{"formula": "a-Al2O3 (7.2 OH/nm²)", "case": "reaction Mo(CO)6 → Mo(CO)5* + CO at a full inhibitor layer of 1,2,4-triazole (bound by triazole + OH* → C2H2N3* + H2O; 2.7 per nm²), less one molecule per cell,, 1.11 nm² cell, gas at 10 Pa", "xc": "transition-state theory on optB88-vdW//r²SCAN+rVV10", "remark": "not checked against measurements; one patch of a glass that a learned potential made; the slab has a lower form; with estimated vibrations", "log10 of the site-normalized net reaction rate in s⁻¹ at 150 °C, with competing channels neglected": -6.2, "log10 of the site-normalized net reaction rate in s⁻¹ at 250 °C, with competing channels neglected": -5.0, "log10 of the site-normalized net reaction rate in s⁻¹ at 350 °C, with competing channels neglected": -4.3}
{"formula": "oxidative attack of CH3C(O)OOH on the Ge–H bond of the SiGe model cluster Ge(SiH3)2(OH)-H in aqueous solution", "case": "3 further explicit waters, etchant at 1 mol/L, one-step oxidation", "xc": "LC-ωPBE-D3(BJ)/SMD//B3LYP-D4", "remark": "this method missed its lab check; B3LYP-D4 and ωB97M-V disagree, so the saddle may be misplaced; ωB97M-V's barriers for Ge and SiGe are far above those from measured etch rates", "ΔG‡ at 25 °C (maximum rise in G from the reactants or any prior minimum) [kJ/mol]": 147.4, "log10 of the pseudo-first-order Eyring rate constant per bond in s⁻¹ at 25 °C and 1 mol/L etchant": -13.0}
{"formula": "wurtzite ZnO", "sg": "P63mc", "case": "K on Zn's site", "xc": "r²SCAN with HSE06 band edges", "remark": "a further charge may be stable; this method missed its lab check", "max. stable charge state q [e]": 0.00, "lower limit of the stable charge states [e]": -1}
{"formula": "regular Si-Si bond with added H near the interface of SiO2 on Si(001)", "case": "0.2 Å into the amorphous SiO2 from interface 2", "xc": "HSE06 hybrid DFT", "remark": "one site in one model; a metastable level; the passivant doesn't stay bonded at the defect; the defect moves or rebonds away from this site; this method missed its lab check", "Fermi energy relative to the Si VBM at which charge states +1 and 0 are equally stable [eV]": 0.82, "Fermi energy relative to the Si VBM at which charge states 0 and -1 are equally stable [eV]": 0.80}
{"formula": "amorphous In-Ga-Zn-O (In:Ga:Zn = 2:1:1)", "case": "Zn atom (neighbours O at 1.92, 1.99, 2.02 and 2.19 Å; nearest metal Zn at 2.88 Å; 1.98 Å from the defect) at an O vacancy (charge +1; the missing O was bonded to 2 In and 2 Zn; nearest metals Zn at 1.9 Å, Zn at 2.0 Å, In at 2.4 Å, In at 2.5 Å and Ga at 3.3 Å)", "xc": "HSE06 on r²SCAN geometries", "remark": "not checked against measurements; a learned potential made the glass; it may ionize in a larger cell; the isotropic part lacks core polarization; this form is never the stable one in HSE06", "a_iso(⁶⁷Zn) [MHz]": 73.2, "principal ⁶⁷Zn hyperfine coupling constant of smallest magnitude [MHz]": 69.5, "⁶⁷Zn hyperfine principal value (intermediate in magnitude) [MHz]": 71.1, "largest-magnitude principal value of the ⁶⁷Zn hyperfine tensor [MHz]": 79.0}
{"formula": "single Sb adatom on α-cristobalite SiO2(101) with 4.9 single silanols per nm²", "case": "unreacted with the surface", "xc": "rev-vdW-DF2", "remark": "the same calculation in r2SCAN+rVV10 missed its lab check", "binding energy relative to the free atom (positive = bound) [eV]": 0.19}
{"formula": "cubic boron arsenide", "case": "Vac_B center, charge -3", "xc": "r2SCAN meta-GGA", "remark": "such values missed their lab check, which had only other elements", "ΔEB(B 1s) relative to the perfect crystal (initial state, mean of 12 atoms 3.4 Å from the defect centre) [eV]": -1.29}
{"formula": "aqueous conversion of [FeF4(H2O)2]²⁻ (octahedral, quintet) to [FeF4]²⁻ (tetrahedral, quintet)", "case": "balanced by liquid water", "xc": "ωB97M-V/SMD//B3LYP-D4 with 12 explicit outer waters and a learned potential's vibrations", "remark": "not checked against measurements; unsure by about 10 kJ/mol; a structure keeps a stray imaginary mode", "ΔG⦵ at 25 °C [kJ/mol]": 1.0}